Task: estimate the hybrid DFT (HSE06) result for Y2ZnSe4 in Fd-3m.
Answer: calculated least direct gap 1.08 eV and calculated band gap with spin-orbit coupling 0.93 eV

Q: What does DFT (r2SCAN) give for MgNiIr in Cmcm?
A: The shear modulus is 71 GPa and the Young's modulus is 186 GPa.

Task: estimate the DFT (r2SCAN) result for scandium sesquisulfide (Sc2S3) in R-3c.
Answer: net moment 0.00 μB per atom

Task: estimate the r2SCAN+U result for Sr4MgV3O13 in P21/m.
Answer: largest atomic moment 0.81 μB, magnetisation 0.00 T and lead of parallel spins over the best other order -2 meV per magnetic atom

Task: estimate the the study of adsorption in BEEF-vdW (on RPBE's structures) result for the Pt2GaGe(010) surface in P2_1/c.
Answer: spread of the adsorption energy of O over BEEF-vdW's ensemble 0.39 eV, spread of the adsorption energy of CO over BEEF-vdW's ensemble 0.18 eV and spread of the adsorption energy of O less that of CO over BEEF-vdW's ensemble 0.54 eV

Task: estimate the hybrid DFT (HSE06) result for Na3VSe4 in Pnma.
Answer: calculated band gap 1.73 eV

Task: estimate the r2SCAN+rVV10 result for SnOF2 in C2/c.
Answer: bulk modulus 51 GPa

Task: estimate the r2SCAN+rVV10 result for BiIn2O2F5 in Pnma.
Answer: shear modulus 39 GPa and Young's modulus 106 GPa